Crystal, Symmetry, Case, Functional, Remark, Quadrupole coupling constant C_Q(²⁷Al) [MHz], Spin-up minus spin-down electron count in the atom's Voronoi cell [electrons]
alpha-Al2O3, R-3c, "interstitial Ru, charge 0, spin 1, about S6 symmetry, nucleus: Al with 6 O at 1.85 to 2.01 Å, 2.81 Å from the atom with the most spin, mean of 6 alike", PBEsol on HSE06 geometries, the ground state is unsure, -1.82, -0.002
wurtzite aluminum nitride, "P6_3mc, no. 186", "point defect Zr_Al, charge 0, spin 1/2, about Cs symmetry, nucleus: Al with 4 N at 1.87 to 1.91 Å, 3.3 Å from the atom with the most spin", DD-PBE0 on HSE06 geometries, -, -3.06, 0.013